Simulation summary

Al2In2PAs3 (Pmm2)
functional: PET-OMAD-S (machine-learned potential)
S-wave velocity of the polycrystalline material: 2.555 km s⁻¹
θD^el: 291.7 K

K2Pt4Se3S3 (Cm)
functional: MACE-MPA-0 (machine-learned potential)
bulk modulus B0: 29 GPa

GaSe (gallium selenide) (P63/mmc)
functional: DFT (r2SCAN)
electronic density of states near the Fermi level (within about 0.4 eV): 0.278 states/eV per atom

ZrTiPt2Si2 (zirconium titanium platinum silicide) (Pmn21), (100) slab, 7.7 Å thick
functional: DFT-PBE
work function: 4.45 eV